Calculated properties

Crystal, Symmetry, Method, Result
Ca₆Si₂O, Fm3̄m, HSE06, theoretical density 2.374 g/cc; mean nearest-neighbour distance 2.582 angstrom; lattice constant a 9.563 angstrom; avg. NN distance at the Si site (12 neighbors) 3.381 angstrom
W₆AlGe, Pm3̄, r²SCAN, theoretical density 16.31 g/cc; mean nearest-neighbour distance 2.553 angstrom; lattice constant a 4.966 angstrom; avg. NN distance at the W site (14 neighbors) 2.885 angstrom
K₂Al₂P₂S, C2/m, r²SCAN, theoretical density 2.203 g/cc; mean nearest-neighbour distance 2.545 angstrom; lattice constant a 12.95 angstrom; b 3.904 angstrom; cell length c 7.892 angstrom; angle between the a and c axes of the conventional cell 121.3 degrees
AgCuZnPbSe₄, I4̄, r²SCAN, theoretical density 6.195 g/cc; mean nearest-neighbour distance 2.480 angstrom; lattice constant a 5.910 angstrom; cell length c 11.66 angstrom; avg. NN distance at the Pb site (4 neighbors) 2.729 angstrom
SrCu₃Ag₂, Imm2, r²SCAN, theoretical density 7.522 g/cc; mean nearest-neighbour distance 2.657 angstrom; lattice constant a 4.976 angstrom; b 5.755 angstrom; cell length c 7.617 angstrom; mean nearest-neighbour (NN) distance of silver for a coordination number of 6 2.738 angstrom
Sr3GaO, Pm-3m, r²SCAN, theoretical density 4.309 g/cc; mean nearest-neighbour distance 2.773 angstrom; lattice constant a 5.121 angstrom; avg. NN distance at the Sr site (2 neighbors) 2.561 angstrom
W₃MoS₄O₄, Pm, r2SCAN+D3(BJ), theoretical density 7.935 g/cc; mean nearest-neighbour distance 2.138 angstrom; lattice constant a 5.095 angstrom; b 2.985 angstrom; cell length c 11.55 angstrom; angle between the a and c axes of the conventional cell 90.04 degrees
MgZnSeS, I4₁md, r²SCAN, theoretical density 4.549 g/cc; mean nearest-neighbour distance 2.542 angstrom; lattice constant a 5.289 angstrom; cell length c 10.48 angstrom; avg. NN distance at the Zn site (6 neighbors) 2.618 angstrom